DFT results

Formula  Space group  Method  Softest optical mode frequency at q = 0 (negative if unstable) [1/cm]
magnesium manganese gallium nitride Mg$_{2}$MnGaN$_{4}$  Pmn2$_{1}$  GGA-PBEsol  121.1
Pd5Te  C2/m  GGA-PBEsol  61.19
Cd3Zn2S3Te2  I-4m2  PET-OMat-S+D3(BJ) (machine-learned potential)  31.28
W$_{2}$IrRh intermetallic  P4/mmm  PET-OMat-S (machine-learned potential)  108.6
Fr5Br4I  Immm  GGA-PBEsol  17.83
CrAl12  Im-3  MACE-MPA-0 (machine-learned potential)  144.9
calcium cadmium oxide Ca$_{2}$CdO$_{3}$  Immm  SevenNet-l3i5+D3(BJ) (machine-learned potential)  116.5
WIr$_{2}$Al$_{8}$ intermetallic  Immm  GGA-PBEsol  102.3
Fe$_{5}$NiAl$_{6}$ intermetallic  Cmmm  EAM (force field)  67.85
SrPd$_{4}$In$_{6}$ intermetallic  I$\bar{4}$2m  GGA-PBEsol  46.79
ordered Cd$_{0.75}$Hg$_{0.25}$Se$_{0.25}$Te$_{0.75}$  Cm  GGA-PBEsol  22.79
hafnium gallium tin nitride Hf$_{4}$GaSnN$_{2}$  P$\bar{6}$m2  GGA-PBEsol  55.37